tetragonal ZrMoN [P4/nmm, no. 129], (001) facet | r2SCAN | ΔE_H* (r2SCAN) 0.484 eV
tetragonal Cu2CdGeSe4, (001) facet | r2SCAN | ΔE_H* (r2SCAN) 0.821 eV